First-principles data

r2SCAN predicts that orthorhombic RbCu2TaS4 [Ama2] has a heat of formation of -1.03 eV atom⁻¹. r2SCAN predicts that TaCrAl [Imma] has a heat of formation of -0.18 eV atom⁻¹.